Calculated properties

Within r²SCAN+rVV10 with HSE06 band edges, a cubic VH<sub>2</sub> (111) contact to monoclinic Cu<sub>2</sub>SiSe<sub>3</sub> (010) (remark: this method failed a lab check: a barrier's change between two metals on one substrate) is found to have an n-type barrier height of 0.557 eV and a p-type barrier height of 0.856 eV.

a hexagonal Ta<sub>4</sub>AlC<sub>3</sub> (0001) contact to hexagonal WS<sub>2</sub> (0001), coincidence cell 2 was studied in r²SCAN+rVV10 with HSE06 band edges (remark: this method failed a lab check: a barrier's change between two metals on one substrate), where its n-type barrier height equals 0.702 eV and its p-type barrier height equals 0.802 eV.

a face-centered cubic Ag (100) contact to orthorhombic CaH<sub>2</sub> (001), coincidence cell 3 was studied in r²SCAN+rVV10 with HSE06 band edges (remark: this method failed a lab check: a barrier's change between two metals on one substrate), where its n-type barrier height equals 1.61 eV and its p-type barrier height equals 2.52 eV.

Within r²SCAN+rVV10 with HSE06 band edges, a hexagonal ScB<sub>2</sub> (11-20) contact to tetragonal Ag<sub>2</sub>BaGeS<sub>4</sub> (100) (remark: this method failed a lab check: a barrier's change between two metals on one substrate) is found to have an n-type barrier height of 1.26 eV and a p-type barrier height of 0.366 eV.

a cubic CoSi<sub>2</sub> (111) contact to cubic BaO (100) was studied in r²SCAN+rVV10 with HSE06 band edges (remark: this method failed a lab check: a barrier's change between two metals on one substrate), where its n-type barrier height equals 1.56 eV and its p-type barrier height equals 1.66 eV.

C<sub>49</sub>-TiSi<sub>2</sub> deposited on Si (110), with interfacial Pd was studied in r²SCAN with HSE06 band edges (remark: this method failed a lab check: a barrier's change on adding atoms), where its n-type barrier height equals 0.500 eV and its p-type barrier height equals 0.619 eV.

Within r²SCAN+rVV10 with HSE06 band edges, Pm-3m MgPd(111) on I41/a SrMoO4(001) (remark: this method failed a lab check: a barrier's change between two metals on one substrate) is found to have an n-type barrier height of 0.413 eV and a p-type barrier height of 4.77 eV.

Within r²SCAN+rVV10 with HSE06 band edges, a hexagonal MnBi (10-10) contact to orthorhombic Ca<sub>2</sub>Si (011) (remark: this method failed a lab check: a barrier's change between two metals on one substrate) is found to have an n-type barrier height of 0.573 eV and a p-type barrier height of 0.103 eV.

Within r²SCAN+rVV10 with HSE06 band edges, a hexagonal Ti (0001) contact to orthorhombic perovskite YScO<sub>3</sub> (100) (remark: this method failed a lab check: a barrier's change between two metals on one substrate) is found to have an n-type barrier height of 1.54 eV and a p-type barrier height of 4.76 eV.

a hexagonal Zr (0001) contact to α-Li<sub>2</sub>O (111), coincidence cell 2 was studied in r²SCAN+rVV10 with HSE06 band edges (remark: this method failed a lab check: a barrier's change between two metals on one substrate), where its n-type barrier height equals 3.80 eV and its p-type barrier height equals 2.87 eV.

Within r²SCAN+rVV10 with HSE06 band edges, a hexagonal Pt<sub>2</sub>Ge (11-21) contact to cubic ScPtSb (110) (remark: this method failed a lab check: a barrier's change between two metals on one substrate) is found to have an n-type barrier height of 0.892 eV and a p-type barrier height of -0.115 eV.

Within r²SCAN+rVV10 with HSE06 band edges, a hexagonal Zr (0001) contact to B3 BeTe (110) (remark: this method failed a lab check: a barrier's change between two metals on one substrate) is found to have an n-type barrier height of 0.968 eV and a p-type barrier height of 1.42 eV.

Within r²SCAN+rVV10 with HSE06 band edges, a cubic LaMg<sub>2</sub> (111) contact to tetragonal ZnCN<sub>2</sub> (110) (remark: this method failed a lab check: a barrier's change between two metals on one substrate) is found to have an n-type barrier height of 1.77 eV and a p-type barrier height of 3.15 eV.

Within r²SCAN+rVV10 with HSE06 band edges, Pm-3m YB6(110) on R3c BiFeO3(11-20) (remark: this method failed a lab check: a barrier's change between two metals on one substrate) is found to have an n-type barrier height of 1.49 eV and a p-type barrier height of 1.89 eV.

Within r²SCAN+rVV10 with HSE06 band edges, a hexagonal Zr (10-11) contact to cubic SrS (100) (remark: this method failed a lab check: a barrier's change between two metals on one substrate) is found to have an n-type barrier height of 0.544 eV and a p-type barrier height of 2.87 eV.

a hexagonal C (0001) contact to tetragonal CsN<sub>3</sub> (100) was studied in r²SCAN+rVV10 with HSE06 band edges (remark: this method failed a lab check: a barrier's change between two metals on one substrate), where its n-type barrier height equals 3.97 eV and its p-type barrier height equals 1.44 eV.

Within r²SCAN+rVV10 with HSE06 band edges, a face-centered cubic Pt (110) contact to orthorhombic Sr<sub>2</sub>Nb<sub>2</sub>O<sub>7</sub> (010) (remark: this method failed a lab check: a barrier's change between two metals on one substrate) is found to have an n-type barrier height of 0.233 eV and a p-type barrier height of 3.82 eV.

a cubic RhSi (110) contact to orthorhombic LaLuO<sub>3</sub> (100) was studied in r²SCAN+rVV10 with HSE06 band edges (remark: this method failed a lab check: a barrier's change between two metals on one substrate), where its n-type barrier height equals 2.85 eV and its p-type barrier height equals 3.70 eV.

an orthorhombic Ru<sub>2</sub>Si (001) contact to tetragonal PbTiO<sub>3</sub> (100) was studied in r²SCAN+rVV10 with HSE06 band edges (remark: this method failed a lab check: a barrier's change between two metals on one substrate), where its n-type barrier height equals 0.695 eV and its p-type barrier height equals 2.16 eV.

the AlF<sub>3</sub> (11−20) (rhombohedral trifluoride type)/Pb (001) interface was studied in r²SCAN+rVV10 with HSE06 band edges, where its n-type barrier height equals 0.892 eV.

a face-centered cubic Au (111) contact to high-temperature hexagonal BaAl<sub>2</sub>O<sub>4</sub> (0001) was studied in r²SCAN+rVV10 with HSE06 band edges (remark: this method failed a lab check: a barrier's change between two metals on one substrate), where its n-type barrier height equals 2.86 eV and its p-type barrier height equals 2.77 eV.

1L α-In<sub>2</sub>Se<sub>3</sub> (tetrahedral In down)/NbC (100) was studied in r²SCAN+rVV10 with HSE06 band edges (remark: this method failed a lab check: a barrier's change between two contacts, against spectra), where its n-type barrier height equals -0.00533 eV and its p-type barrier height equals 1.54 eV.

Within r²SCAN+rVV10 with HSE06 band edges, R-3c LaCuO3(01-12) on C2/c Y2MoO6(100) (remark: this method failed a lab check: a barrier's change between two metals on one substrate) is found to have an n-type barrier height of 0.817 eV and a p-type barrier height of 2.51 eV.

Within r²SCAN with HSE06 band edges, Yb deposited on AlGaAs<sub>2</sub> (110) (remark: this method failed a lab check: a barrier's change between two contacts on one III–V crystal; this method failed a lab check: a barrier's change between two nitrides or other such compounds on Si or Ge) is found to have an n-type barrier height of 0.682 eV and a p-type barrier height of 1.06 eV.